Calculated properties

| Crystal | Space group | Case | Method | Remark | Result |
|---|---|---|---|---|---|
| Al₄SbAs₃ | P4̄3m | Se substituting for Sb, 1 in 4 | optB86b-vdW | doubtful | total magnetization of the cell 0.007 μB; maximum site-projected spin moment 0.000 μB |
| hexagonal perovskite RbNiCl₃ | - | neutral Cl vacancy defect, 30-atom cell | vdW-DF-cx | not the ground state | total magnetization of the cell 11 μB; maximum site-projected spin moment 1.424 μB |
| TiSi₂O₆ | C222 | Ta substituting for Ti, 1 in 4 | DFT-PBEsol | - | total magnetization of the cell 1 μB |
| K₃SbTe₄ | I4̄3m | P substituting for Te, 1 in 16 | DFT-PBEsol | - | total magnetization of the cell 1 μB; maximum site-projected spin moment 0.279 μB |